Crystal; Space group; System; Method; Result
cubic boron nitride; F-43m; interstitial H next to a B monovacancy, charge -1, C1 but nearly C3v symmetry; PBEsol at r2SCAN's lattice; "bond length H-N (at the defect) 1.060 Å; distance H···N (to the nearest acceptor that the defect's H faces) 1.903 Å"
zinc-blende InP; F-43m; N on P's site next to interstitial H, charge 0, C3v symmetry; HSE06 at r2SCAN's lattice; bond length H-N (at the defect, 64-site cell, one k-point) 1.031 Å